First-principles data

Crystal, Symmetry, Case, Theory, Remark, Result
AuSnInSe3, Cmcm, "(010) surface, 13.9 Å film", r2SCAN+D3(BJ)-ATM, -, surface formation energy 0.4 J/m²
Ta₂WMoO₁₁, "R3m, No. 160", "two-dimensional (2D) nanosheet, 1 layer thick", LDA, doubtful, hole effective mass (harmonic mean over directions) 2.128 m_e